Calculated properties

compound & symmetry & method & result \\
\hline
cesium protactinium tungsten oxide Cs$_{2}$PaW$_{3}$O$_{12}$ & #166 & r2SCAN & electron occupation of the 5d subshell per tungsten atom 3.1; occupied W 5d band centre relative to E$_{F}$ -6.94 eV; electron occupation of the 2p subshell per oxygen atom 4.8; occupied O 2p band centre relative to E$_{F}$ -5.27 eV \\
AuBaLaS$_{2}$Se & #63 & r2SCAN+rVV10 & electron occupation of the 5p subshell per barium atom 6.0; Ba 5p-band center vs. VBM (occupied states) -12.68 eV; electron occupation of the 5d subshell per lanthanum atom 1.9; electron occupation of the 4f subshell per lanthanum atom 0.2; La 4f-band center vs. VBM (occupied states) -1.31 eV; electron occupation of the 5d subshell per gold atom 9.7 \\
Ca$_{2}$PtZn intermetallic & #11 & r2SCAN & electron occupation of the 5d subshell per platinum atom 9.5; occupied Pt 5d band centre relative to E$_{F}$ -3.16 eV; electron occupation of the 3d subshell per zinc atom 10; occupied Zn 3d band centre relative to E$_{F}$ -7.55 eV \\
VPd$_{5}$Cu$_{2}$ intermetallic & #55 & r2SCAN & electron occupation of the 3d subshell per vanadium atom 3.7; occupied V 3d band centre relative to E$_{F}$ -2.14 eV; electron occupation of the 4d subshell per palladium atom 9.4; occupied Pd 4d band centre relative to E$_{F}$ -3.01 eV; electron occupation of the 3d subshell per copper atom 9.7; occupied Cu 3d band centre relative to E$_{F}$ -2.47 eV \\